Simulation summary

Compound & Symmetry & Case & Theory & Surface energy [J/m2] \\
\hline
double perovskite Sr$_2$NdBiO$_6$(11$\bar{3}$) surface & - & terminated by 3 O over O & r²SCAN & 1.1 \\
orthorhombic Ba$_3$ZnAl$_4$(001) surface & Pmmn, no. 59 & terminated by Ba over ZnAl$_2$ & r²SCAN & 0.7 \\
tetragonal Ca$_4$Ir(001) surface & I4$_1$/amd, no. 141 & terminated by 2 Ca over Ir & r²SCAN & 0.5 \\
K2Ni(H2P2O7)2·2H2O & P-1 & (100) surface, ending in H (out of HO) over O (out of HO) and K & r²SCAN+U & 0.2 \\
C14 Laves phase DyOs$_2$(0001) surface & - & terminated by half a plane of Os over Dy & r²SCAN & 2.2 \\
orthorhombic CeNiGe$_2$(010) surface & Cmcm, no. 63 & terminated by Ge over Ce & r²SCAN & 1.4 \\
SrNbO3 & Pnma & (100) surface, ending in O over SrNbO & r²SCAN & 1.5 \\
monoclinic arsenic selenide(010) surface & P2$_1$/c, no. 14 & terminated by Se over Se and As & r²SCAN+rVV10 & 0.2 \\
monoclinic Ta$_{10}$W(010) surface & C2/m, no. 12 & terminated by Ta$_{10}$W over Ta$_{10}$W & r²SCAN & 2.6 \\
YCoGa & Pnma & (001) surface, ending in Y over Ga & r²SCAN & 1.7 \\
AgRuO3 & R-3 & (10-14) surface, ending in O over O and RuO & r²SCAN & 0.8 \\
tetragonal CaRu$_2$As$_2$(101) surface & I4/mmm, no. 139 & terminated by half a plane of Ca over Ru & r²SCAN & 1.6 \\